DFT (LDA) predicts that AgAu7CuSn2 (Cm) (-0.75% uniaxial strain along [100]) has a density of states within about 0.4 eV of the Fermi level of 0.316 states/eV per atom.
TM predicts that Ta6FeSb2 (P-62m) has a density of states within about 0.2 eV of the Fermi level of 0.582 states/eV per atom.
MACE-MPA-0 (machine-learned potential) predicts that Pd3O8 (R-3) has an elastic constant C44 of 25.02 GPa, a Poisson's ratio (Hill average) of 0.337, a longitudinal speed of sound in a polycrystal of 4.774 km/s, a transverse speed of sound in a polycrystal of 2.368 km/s and an elastic Debye temperature of 346.7 K.
r²SCAN+rVV10 gives Cd2PbO4 (Pbam) (remark: doubtful: it includes the strain energy of another functional's geometry) a formation energy of -1.28 eV/atom.